DFT results

1. Cu2RuO3 (copper ruthenium oxide) (#2): r2SCAN density 6.72 g cm⁻³, energy relative to competing phases 78 meV atom⁻¹, E_coh per atom 4.54 eV atom⁻¹
2. InGa2AlO6 (P21/c): r2SCAN+rVV10 atomic volume 11.0 Å^3/atom
3. Rh-Al-Bi compound Rh2Al2Bi (#164): r2SCAN+rVV10 net spin moment 0.00 μB/atom
4. Ni3GeS5 (#164): r2SCAN+rVV10 maximum local magnetic moment 1.37 μ_B, magnetization 0.12 T
5. CoPd5Ge3 (Amm2): r2SCAN bulk modulus 155 GPa
6. AlMo3O6 (aluminum molybdenum oxide) (#148): r2SCAN calculated bandgap energy 0.30 eV
7. HfRu2Se6 (hafnium ruthenium selenide) (#156): r2SCAN+rVV10 density 7.23 g cm⁻³, energy relative to competing phases 158 meV atom⁻¹, E_coh per atom 4.75 eV atom⁻¹
8. Cu3NiO5 (copper nickel oxide) (#2): r2SCAN+U calculated bandgap energy 0.07 eV
9. KHgSn (C2/m): r2SCAN+rVV10 density 6.62 g cm⁻³, energy relative to competing phases 53 meV atom⁻¹, E_coh per atom 1.98 eV atom⁻¹, DOS at EF 0.53 per eV per atom
10. tricobalt tetraselenide (#64): r2SCAN maximum local magnetic moment 1.12 μ_B, magnetization 0.28 T, unsigned degree of spin polarisation at EF 21 %, E(lowest non-FM order) − E(FM) 13 meV per magnetic atom
11. HoIr2 (Fd-3m): r2SCAN density 17.26 g cm⁻³, energy relative to competing phases -143 meV atom⁻¹, DOS at EF 0.52 per eV per atom
12. MgCdS2 (magnesium cadmium sulfide) (#10): r2SCAN+rVV10 density 3.41 g cm⁻³, E_coh per atom 3.50 eV atom⁻¹